Compound; Case; Theory; Remark; Transition level above valence band of 4H-SiC (+2/+1) [eV]
Si vacancy with added 4 H near the interface of nitrided SiO2 on 4H-SiC(11-20); distance 2.2 Å from interface 1 into 4H-SiC; HISS; "one site in one model; a metastable level in HSE06; the same calculation in HSE06 missed its lab check"; 0.10